First-principles data

1. tetragonal CuAl$_2$ in I4/mcm, #140, randomly distributed Ga_Al substitutional defects, 37% of Al sites, equivalent to 24.8 per 100 total lattice sites: DFT-PBEsol typical Ga–Ga nearest-neighbor distance 2.87 Å, typical nearest-neighbor distance from Ga to Cu 2.56 Å, typical nearest-neighbor distance from Ga to Al 2.69 Å, typical Cu–Cu nearest-neighbor distance 2.42 Å, typical nearest-neighbor distance from Cu to Al 2.54 Å, typical Al–Al nearest-neighbor distance 2.73 Å
2. cubic NiAl in Pm$\bar{3}$m, #221, randomly distributed Ga_Al substitutional defects, 12% of Al sites, equivalent to 6.1 per 100 total lattice sites: DFT-PBEsol typical Ga–Ga nearest-neighbor distance 3.66 Å, typical nearest-neighbor distance from Ga to Al 2.86 Å, typical nearest-neighbor distance from Ga to Ni 2.48 Å, typical Al–Al nearest-neighbor distance 2.86 Å, typical nearest-neighbor distance from Al to Ni 2.47 Å, typical Ni–Ni nearest-neighbor distance 2.86 Å